First-principles data

Calculations on AuRbCsBr4 (Pmmm) with DFT (LDA) yield a DOS within ~0.2 eV of E_F of 0.430 states/eV per atom.
Calculations on InCuAu2 (P4/mmm) (in the unit cell of Ni2CuIn) with DFT-r2SCAN yield a DOS within ~0.2 eV of E_F of 0.230 states/eV per atom.
Calculations on Ge3Se2S (Amm2) (under biaxial strain of -1.6% in the (001) plane) with vdW-DF-C09 yield a DOS within ~0.2 eV of E_F of 0.081 states/eV per atom.
With DFT (LDA), we obtain for ZrTi2Se2Te4 (P3m1) (under biaxial strain of -1.6% in the (0001) plane) a DOS within ~0.2 eV of E_F of 0.790 states/eV per atom.
With HSE12, we obtain for Al4NiCoRu2 (P4mm) a DOS within ~0.2 eV of E_F of 0.210 states/eV per atom.
With DFT-HSE06, we obtain for NiLi2Sr (Cmcm) a DOS within ~0.2 eV of E_F of 0.329 states/eV per atom, an isotropic shear modulus μ (Hill approximation) of 14.33 GPa, a VRH Young's modulus of 36.10 GPa, a polycrystalline Poisson's ratio ν (Hill average) of 0.259, a longitudinal wave velocity of the polycrystalline aggregate of 3.873 km s⁻¹ and an aggregate shear-wave velocity V_S of 2.208 km s⁻¹.
With TPSS, we obtain for HfTiScN (P-3m1) a DOS within ~0.2 eV of E_F of 0.752 states/eV per atom.
Calculations on AuPtRh2Mg4 (R-3m) (under biaxial strain of +0.5% in the (0001) plane) with DFT-r2SCAN yield a DOS within ~0.2 eV of E_F of 0.159 states/eV per atom, an E_strained − E_unstrained of 0.611 meV per atom and a ⟨σ_∥⟩ (tension positive) of 1.337 GPa.